Li2TeO4 (C2/c) (element: Li, temperature: 600, vacancies: 2) was studied in PET-MAD corrected by r2SCAN, by classical dynamics, where its log10 of Li's tracer diffusion coefficient (or its upper limit) at 600 K with 2% of its sites empty, in dynamics under a potential corrected by DFT equals -6.46 cm²/s, its log ionic conductivity of Li (or its upper limit) at 600 K with 2% of its sites empty equals -1.40 log₁₀ of S/cm and its activation energy of Li's diffusion with 2% of its sites empty, in dynamics under a potential corrected by DFT equals 0.29 eV.
trigonal KLaBe3O5 (P321) was studied in r2SCAN+rVV10, where its magnetic moment equals 0.0 μB per atom.
Within r2SCAN, orthorhombic HfSi2 (Fddd) is found to have a calculated band gap of 0.0 eV. Measurements on HfSi2 (Cmcm) find a band gap of 0 eV (metallic, no gap).
Within r2SCAN, a helium interstitial defect (He_i) in monoclinic Zr2Ti5N8 (C2/m) is found to have a binding energy of one added He atom of -0.87 eV.